[r²SCAN+rVV10] amorphous SiO2 with 4.1×10¹⁴ F atoms/cm², ligand transfer F* + SOCl2 → Cl* + SOFCl, which hands Cl to a top Si atom (originally bonded to 3 O and 1 F), 1.45 nm² cell (remark: one patch of a glass that a learned potential made; the surface is metastable, as it has a lower form): new Cl–Si bond length in the product = 2.01 angstrom